Formula & Theory & Remark & Result \\
\hline
single Ga atom on unsupported 1H-phase MoS$_{2}$ monolayer with a Mo vacancy and three of the S atoms bonded to it also missing, cut from the upper face & RPBE on r²SCAN+rVV10 geometries & not checked against measurements; a trap on the path costs more to leave; from below, a trap on the path costs more to leave; leaving the opening costs more & permeation barrier through the sheet from the upper side, relative to the adsorption site where the atom lands 0.28 eV; permeation barrier through the sheet from the lower side, relative to the adsorption site where the atom lands 0.25 eV \\
one rhenium atom on an unsupported, defect-free monolayer of 1T-TiS$_{2}$ & r²SCAN+rVV10 & not checked against measurements; a trap on the path costs more to leave & trans-sheet penetration energy barrier measured from the as-landed position 0.87 eV \\